First-principles data

| formula | space group | system | theory | distance from Re to its nearest atom (at the core) [Å] | Löwdin charge of Re (at the core) [e] | distance of its best site from the core's centre [Å] | excess Voronoi volume of its best site in the clean core [%] |
|---|---|---|---|---|---|---|---|
| Nb (niobium) | Im-3m | substitutional Re on the Nb site at the 1/2⟨111⟩ edge dislocation, Burgers vector 1/2⟨111⟩, line along ⟨112⟩, glide plane (110), one defect per 8.0 Å of line | PBEsol | 2.51 | 0.16 | 1.1 | -3.5 |